Simulation summary

At the r2SCAN+U level, CdInPuCl6 (space group P-31c) shows a per-atom electron population of the occupied Cd(4d) states of 10, an occupied Cd 4d band center relative to the valence band maximum of -7.86 eV, a per-atom electron population of the occupied In(5s) states of 1.9, an occupied In 5s band center relative to the valence band maximum of -1.93 eV, a per-atom electron population of the occupied In(5p) states of 0.6 and a per-atom electron population of the occupied Pu(6d) states of 1.7.